First-principles data

Ga2AlB2P5 [R3m, #160]; PET-OMAD-S (machine-learned potential); polycrystalline shear modulus in the Voigt-Reuss-Hill approximation 57.95 GPa; polycrystalline Young's modulus (Hill) 146.1 GPa; single-crystal elastic constant C11 176.2 GPa; single-crystal elastic constant C12 58.95 GPa; single-crystal elastic constant C13 53.13 GPa; single-crystal elastic constant C33 236.2 GPa
ZrTe2S [P21/m, #11]; r²SCAN+D3(BJ)-ATM; formation energy per atom -1.02 eV per atom